Calculated properties

Formula  System  Method  Remark  Bader charge of the Ga atom [e]  Total Bader charge of the ligands [e]  Outward displacement of the Ga atom [Å]  Length of the Ga atom's shortest bond to the surface [Å]  Number of the Ga atom's remaining bonds to the surface
bare (010) surface of β-Ga₂O₃  top Ga atom (originally bonded to 3 O) carrying 1 Me2amd (the surface has 1 H on its O atoms; Me2amd = N,N'-dimethylacetamidinate), 1.37 nm² surface cell  r2SCAN+rVV10  the surface is metastable, as it has a lower form  1.91  -0.48  0.36  1.79  3